LiTeO3 [R3, no. 146] by r2SCAN → mean atomic volume 11.5 Å³/atom
LiMg2In3 [Pmma] by r2SCAN → mean atomic volume 21.8 Å³/atom
Tc2RuC [P-3m1] by r2SCAN → mean atomic volume 11.9 Å³/atom
Zn2Mg3O5 [I4/mmm, no. 139] by r2SCAN → mean atomic volume 9.5 Å³/atom